compound  symmetry  case  theory  remark  result
SnGe5  P1  silicon incorporated on the tin sublattice (site 2 of 2), 1/6 substitution  DFT-LDA  doubtful: it includes the strain energy of another functional's geometry  substitution energy -0.12 eV
ZrTiSn  P4/nmm  (001) surface, 7.7 Å film  DFT (PBEsol)  -  calculated band gap 0.00 eV
ordered YGa0.2Al0.8  P4/mmm  (101) slab, 10.5 Å thick layer  r2SCAN meta-GGA  -  density of states within about 0.2 eV of the Fermi level 0.582 states/eV per atom
Ti6VMoC6N2  Pm  -  PET-OMAD-S (machine-learned potential)  -  transverse speed of sound in a polycrystal 5.428 km/s; elastic Debye temperature 842.7 K
W3CoB3  Cmcm  neutral cobalt-site vacancy, 42-atom simulation cell  r2SCAN meta-GGA  -  mean outward shift of the defect site's first shell of neighbours -0.022 Å; largest shift of a host atom 0.055 Å
Mg3CdZn4O8  P3m1  -  CAM-B3LYP  -  calculated widest gap near the Fermi level 5.134 eV; calculated gap between filled and empty levels 5.134 eV
CuInW2O8  P2  neutral oxygen-site vacancy (site 2 of 4), 24-atom supercell, referenced to the pure elements  DFT-LDA  doubtful: it includes the strain energy of another functional's geometry  formation energy 5.26 eV
ordered Mg0.875Zn0.125O  P4/mmm  silver incorporated on the magnesium sublattice (site 4 of 4), 1/28 substitution  HSE06 hybrid DFT  -  calculated widest gap near the Fermi level 2.523 eV; calculated gap between filled and empty levels 1.768 eV; net spin moment of the cell 1 μB; largest spin moment on one atom 0.494 μB